Computed values

crystal, symmetry, system, functional, remark, result
the gas-phase reaction Se(OiPr)2 → SeH(OiPr) + Me2CO, -, -, PBE0-D3(BJ), -, absolute wavenumber of the transition state's imaginary normal mode 525 cm-1; d(C-H) of the breaking bond in the transition state 1.245 Å; d(Se-O) of the breaking bond in the transition state 2.003 Å; Se-H distance of the forming bond at the TS 1.756 Å
W-site Mo in amorphous Ni₅₅W₄₅, -, mean over sites, RPBE on r²SCAN geometries, the same calculation in r2SCAN missed its lab check; a learned potential made the glass; only 1 site gave a value; sites were chosen for an easy hop of the host's atom, vacancy-hop activation energy relative to W self-diffusion (migration barrier difference minus binding energy) -0.04 eV
wurtzite ZnO, P6₃mc, "vacancy-Mg pair (VZn–MgZn), charge 0, spin 1, about C1 symmetry, nucleus: Zn with 4 O at 1.93 to 2.01 Å, 3.97 Å from the atom with the most spin", HSE06, the isotropic part lacks core polarization, isotropic hyperfine coupling constant of ⁶⁷Zn -9.06 MHz; axial hyperfine parameter b(⁶⁷Zn) (where A∥ = a + 2b) 1.09 MHz
gaseous LiH⁻, -, "doublet, anion of: lithium hydride", ωB97X-D3(BJ), more diffuse functions might bind the anion more, zero-point energy EZP 0.074 eV; harmonic vibrational frequency 1201 cm-1
Pd₅GaAs, P4/mmm, r2SCAN structure, r²SCAN + Boltzmann transport with a constant mean free path, not checked against measurements, "orbital magnetoresistance with the field perpendicular to the current (three-axis average, field × mean free path = 100 T nm) 1.5 %; orbital magnetoresistance with the field perpendicular to the current (three-axis average, field × mean free path = 1000 T nm) 45 %; longitudinal orbital MR (three-axis average, field × mean free path = 100 T nm) 0.32 %; longitudinal orbital MR (three-axis average, field × mean free path = 1000 T nm) 8.8 %"
gas-phase dissociation Ge(OH)(OiPr) → Ge(OH) + OiPr, -, -, B2GP-PLYP-D3(BJ)//ωB97X-D3(BJ), not checked against measurements, "bond strength (BDE, 0 K) 4.14 eV"
diffusion of the Si self-interstitial along the coincidence interface of C54 TiSi2(001) with Ru(0001), -, "matched at 1:3 surface cells, rotated by 29.9°, Ru strained by 2% and 1.4%, with a the shortest axis and c the longest", r2SCAN, this method missed its lab check; an idealized interface, energy change on moving the defect from bulk TiSi₂ to the boundary (negative if energetically favourable) -0.37 eV
reaction Ir(EtCp)* → Ir* + (EtCp)* on Si-terminated IrSi(011) (axes b < a < c), -, -, optB88-vdW//rev-vdW-DF2, the same calculation in rev-vdW-DF2 missed its lab check; DFT didn't follow the whole path, barrier height from the adsorbed reactant to the transition state 2.47 eV
OH-terminated amorphous Al₂O₃ (7.2 OH nm⁻²), -, "MoO2Cl2 adsorbed on a full inhibitor layer of CF3C2H4SH (bound by CF3C2H4SH + OH* → C3H4SF3* + H2O; 2.7 per nm²), less one molecule per cell,, 1.11 nm² cell", r²SCAN+rVV10, not checked against measurements; one patch of a glass that a learned potential made; the slab has a lower form, molecular ΔE_ads (negative for binding) -1.38 eV
the gas-phase ion-pair formation e⁻ + CoO2 → CoO⁺ + O⁻ + e⁻, -, -, B2GP-PLYP-D3(BJ)//ωB97X-D3(BJ), not checked against measurements; a ground state's spin is unsure, 0 K thermochemical threshold energy 10.67 eV
gaseous PbF2, -, name: lead difluoride, r²SCAN-D4//ωB97X-D3(BJ), not checked against measurements, IE_v 11.36 eV; adiabatic ionization potential 11.20 eV; vertical electron affinity 1.16 eV; EA (adiabatic) 1.32 eV; VDE (anion) 1.46 eV
solid In(C7H9O2)3 (C7H9O2 has SMILES CC(=O)C1=C([O-])CCC1), -, "molecular crystal, space group P21/c, 4 formula units per primitive cell, hypothetical packing copied from the Al analogue", r²SCAN-D4//rev-vdW-DF2, the same calculation in rev-vdW-DF2 missed its lab check on differences between like compounds, "static sublimation energy without vibrational contributions 173.3 kJ mol⁻¹; molar enthalpy of sublimation at T = 298 K, taken as the electronic sublimation energy minus 2RT 168.3 kJ mol⁻¹; ΔE_disp (D4 part of the static sublimation energy) 103.8 kJ mol⁻¹"
"clean Si(001)-2×1, with its top layer of P", -, "reaction 2 P (top layer) → P2(g) + a dimer vacancy (desorption of a group V dimer) at the two atoms of one dimer (bare P and bare P), 2.36 nm² cell", RPBE//r²SCAN+rVV10, not checked against measurements; for the first to leave a perfect terrace, reaction energy ΔEr to the isolated products 5.02 eV
reactant complex for the gas-phase reaction of MoOF₄ with Si(NH₂)₄ to form Mo(OSi(NH₂)₃)(NH₂)F₄, -, singlet; second reactant: a molecular model of an amino group; surface modeled: silicon nitride, r²SCAN-D4//ωB97X-D3(BJ), not checked against measurements, "enthalpy minus the summed enthalpies of the isolated reactants, all at 298 K -68.3 kJ mol⁻¹"
"O/TiN(111) (1 ML in bulk-continuation N sites, 1/3 of the O present as OH)", -, "Hf atom (in C6H18HfN3; bonded to 3 N, and to O of the surface) of the adsorbed product of the step O-H* + Hf(NMe2)4 → O-Hf(NMe2)3* + HNMe2, coverage 1.08 per nm²", PBEsol ΔSCF on r²SCAN+rVV10 geometries, not checked against measurements; an idealized termination; the product may have lower forms; the hole is probably overscreened in this small cell; less sure for a transition metal in a compound, "core-level Hf 4f7/2 binding-energy shift (relative to Hf bonded to 4 N in gaseous Hf(NMe2)4, after adding the adsorbate-free surface's work function) -0.63 eV"
amorphous InGaZnO4 of low density (5.53 g/cm³), -, "Zn atom (bonded to 4 O; to 3 O without the defect; 2.94 Å from the defect) at interstitial H (charge -1; as H on metal; nearest metals In at 1.8 Å, In at 2.1 Å, Zn at 2.9 Å, In at 3.4 Å and In at 3.5 Å)", r2SCAN, "such values missed their lab check; a learned potential made the glass; usually not the lowest form at this charge; the sign means little, as η is near 1", ⁶⁷Zn NQCC (C_Q) 44.4 MHz; quadrupolar asymmetry parameter ηQ 0.95